Simulation summary

formula  symmetry  system  functional  remark  result
Mn2Ni3Zn  P-3m1, No. 164  -  GGA-PBEsol  -  density of states within about 0.4 eV of the Fermi level 0.667 states/eV per atom; spin polarisation near the Fermi level -26.22 %; largest spin moment on one atom 3.379 μB
Mn8CoNi3Al4  P-43m, No. 215  -  SOGGA  doubtful  density of states within about 0.4 eV of the Fermi level 0.835 states/eV per atom; spin polarisation near the Fermi level -1.75 %; largest spin moment on one atom 2.639 μB
YNiS3  Pnma, No. 62  (001)-plane biaxial strain: -1%  r²SCAN  -  density of states within about 0.4 eV of the Fermi level 0.421 states/eV per atom
V2Sn3Se10  P-3m1, No. 164  -  DFT-LDA  -  density of states within about 0.4 eV of the Fermi level 0.462 states/eV per atom; spin polarisation near the Fermi level 62.97 %; largest spin moment on one atom 1.229 μB
Nb4Se3S5  P3m1  -  rev-vdW-DF2  -  density of states within about 0.4 eV of the Fermi level 0.553 states/eV per atom
Ti3C2As  P63/mmc, No. 194  (10-10)-plane biaxial strain: -3%  r²SCAN  -  density of states within about 0.4 eV of the Fermi level 0.356 states/eV per atom; energy relative to the unstrained cell 23.88 meV/atom; mean in-plane stress, positive in tension -11.76 GPa
TiBi4  Ibam  -  rVV10  -  density of states within about 0.4 eV of the Fermi level 0.745 states/eV per atom
CoNi7B4  Amm2, No. 38  under uniaxial strain of +1% in the [001] direction  r²SCAN  -  density of states within about 0.4 eV of the Fermi level 0.628 states/eV per atom; spin polarisation near the Fermi level -10.43 %; largest spin moment on one atom 1.200 μB
WPtGe  Pnma, No. 62  -  HSE12s+SOC  -  density of states within about 0.4 eV of the Fermi level 0.411 states/eV per atom
Ta5S8  C2/m, No. 12  -  DFT-LDA  -  density of states within about 0.4 eV of the Fermi level 0.362 states/eV per atom
Hf2NiCu3AlGa  P3m1  -  vdW-DF-C09  -  density of states within about 0.4 eV of the Fermi level 0.430 states/eV per atom
Pd3Ni3Ag2AuIn6  R3, No. 146  -  HSE  -  density of states within about 0.4 eV of the Fermi level 0.376 states/eV per atom
SrCaNi8Sn4  I422, No. 97  (110)-plane biaxial strain: +2.4%  WC  -  density of states within about 0.4 eV of the Fermi level 0.758 states/eV per atom
ZrCo2Ge3  I4/mmm, No. 139  -  r²SCAN  -  density of states within about 0.4 eV of the Fermi level 0.563 states/eV per atom
Nb16CuPt  Cmmm  -  HISS+SOC  -  density of states within about 0.4 eV of the Fermi level 0.780 states/eV per atom
Au9Zn2  C2/m, No. 12  -  vdW-DF3-opt2  -  density of states within about 0.4 eV of the Fermi level 0.282 states/eV per atom